TaNbW5Mo in R3m by rVV10 → D(E) averaged from about 0.4 eV below to about 0.4 eV above EF 0.442 states/eV per atom